Computed values

We ran PBEsol on r2SCAN+rVV10 geometries on a slab model of the orthorhombic Pca21 HfO2 (111) surface (free-standing, 5 cation layers) (1×2 slab, polar c axis, 1 added F⁻ at the positive face and as many F on O sites at the negative face per 90 Å² cell) (remark: not checked against measurements; includes the effect of the field from its faces' net charge) and found that its excess energy per surface area (mean of both faces, relative to the crystal and free HF and H2O at 0 K) is 1.095 J/m², its energy relative to the bulk monoclinic (P21/c) phase and free HF and H2O at 0 K is 366.9 meV per cation and its energy change from the bare film (per pair of charges put on the faces, taking up HF and giving off H2O, negative if favorable) is -3.670 eV.
When a slab model of the tetragonal Hf0.5Zr0.5O2 (110) surface (P42/nmc, free-standing, 2 cation layers) (indexed on a 3.6 × 3.6 × 5.2 Å cell, Hf and Zr in alternate planes, in-plane lattice relaxed, with areas as cut, bare, held to its symmetry) is calculated with r2SCAN on r2SCAN+rVV10 geometries (remark: not checked against measurements; the film left that phase as it relaxed, and what it became depends on the search), the excess energy per surface area (mean of both faces, relative to the crystal) is 2.796 J/m², the energy relative to the bulk monoclinic (P21/c) phase is 2402.3 meV per cation and the magnitude of the difference between its faces' vacuum levels is 0.00 eV.
When a slab model of the orthorhombic Pca21 ZrO2 (111) surface (free-standing, 2 cation layers) (1 by 2 cell, polar axis c, positive face gains and negative face loses 1 O²⁻ per 92 Å² cell, face names follow the film's polarization when cut) is calculated with r2SCAN on r2SCAN+rVV10 geometries (remark: not checked against measurements; the film left that phase as it relaxed, and what it became depends on the search), the excess energy per surface area (mean of both faces, relative to the crystal) is 1.094 J/m², the energy relative to the bulk monoclinic (P21/c) phase is 830.9 meV per cation, the energy change from the bare film (per pair of charges put on the faces, negative if favorable) is -1.558 eV and the vacuum level at the polarization's positive face minus that at its negative face is 0.04 eV.